According to MS-B86bl, a (110) slab of Ta2WCu (approximately 9 Å thick) has a near-Fermi-level density of states (DOS, window half-width ≈ 0.2 eV) of 0.803 states/eV per atom. According to vdW-DF3-opt1, K2NiF4-type distrontium ruthenate has a near-Fermi-level density of states (DOS, window half-width ≈ 0.4 eV) of 0.472 states/eV per atom. At the r2SCAN level, ordered SrCuSb0.25As0.75 in I4mm, #107 shows a volume of 22.9 Å^3/atom. At the LDA level, Ga12Al9GeP20 in P3 shows a computed max. energy gap near EF of 1.311 eV and a computed energy separation between the highest filled and lowest empty states of 0.000 eV. At the r2SCAN level, Sn substituting for Al (next to 4 N) in Al5N4As in Cm (1 in 15) shows a lattice parameter along the a axis of 5.605 angstrom, a b-axis lattice constant of 17.00 angstrom, a lattice parameter c of 3.174 angstrom, a mean dopant–neighbour distance over the 4 closest atoms of 2.078 angstrom and a volume change per atom of 2.966 %. At the BEEF-vdW level, Mg6Y6PdPtAg2Al2 in P-6 shows a near-Fermi-level density of states (DOS, window half-width ≈ 0.4 eV) of 0.729 states/eV per atom and a mixing enthalpy with respect to P-6 Mg3Y3PtAgAl and P-6 Mg3Y3PdAgAl of -0.438 meV atom⁻¹. According to HSE06, ordered Hf0.5Ti1.5CN in P4mm, #99 (remark: doubtful: it includes the strain energy of another functional's geometry) has a formation energy of -1.39 eV atom⁻¹. At the HSE06 level, Cr substituting for Ge in PdNiGe in P4/nmm (1 in 8) (remark: doubtful: it includes the strain energy of another functional's geometry) shows a substitution energy of 2.38 eV. According to HSE06, neutral antisite Y on the Sc sublattice (site 1 of 2) in YSc7N8 in Fm-3m, #225 (32-atom cell, chemical potentials of the pure elements) has a defect formation enthalpy ΔHf of 0.92 eV. At the r2SCAN level, the (11-20) face of CoRhF6 in R-3, #148 (7.4 Å slab) shows a max. atomic spin moment ms of 2.978 μB. At the PBEsol level, Sc2MnRh3 in Cmmm, #65 shows a bulk modulus B0 of 165 GPa. According to r2SCAN, a neutral Zr vacancy in ZrNi2Cu in I4/mmm (32-atom cell) has a mean outward displacement of first-shell atoms from the defect site of -0.103 angstrom and a largest displacement of a host atom of 0.114 angstrom. According to SOGGA, a freestanding sheet of tin sesquioxide in R-3, #148 (1L nanosheet) has an electron affinity (EA) of 2.54 eV. At the r2SCAN level, In5Ga2Sn4 in C2/m, #12 shows a lattice parameter along the a axis of 20.04 angstrom, a b-axis lattice constant of 3.198 angstrom and a lattice parameter c of 9.029 angstrom. At the PBEsol level, RhPt4 in R-3m, #166 shows a formation energy of 0.00 eV atom⁻¹. At the r2SCAN+SOC level, a neutral Sb vacancy in Pd6InSb in P4/mmm, #123 (32-atom cell, chemical potentials of the pure elements) (remark: doubtful: it includes the strain energy of another functional's geometry) shows a defect formation enthalpy ΔHf of 3.34 eV.